## Tl2LaAcSeS3 in Pm
LAK results
remark: doubtful: it includes the strain energy of another functional's geometry
AcLaTl2Se4–AcLaTl2S4 mixing energy (P2/m endmembers as reference): -0.329 meV atom⁻¹